First-principles data

1. ScZrAl₂ [Pmmm, no. 47]: r²SCAN intraband plasma frequency 3.58 eV, Fermi velocity vF (rms) 3.77 ×10⁵ m/s, figure of merit ρ0λ 15.7 ×10⁻¹⁶ Ω m², minimum plasma frequency 3.50 eV, maximum Drude plasma frequency 3.63 eV, best-axis ρλ 14.8 ×10⁻¹⁶ Ω m²
2. NiRhPt₂ [Cmmm, no. 65]: r²SCAN intraband plasma frequency 7.28 eV, Fermi velocity vF (rms) 5.61 ×10⁵ m/s, figure of merit ρ0λ 5.67 ×10⁻¹⁶ Ω m², minimum plasma frequency 6.67 eV, maximum Drude plasma frequency 7.93 eV, best-axis ρλ 4.92 ×10⁻¹⁶ Ω m²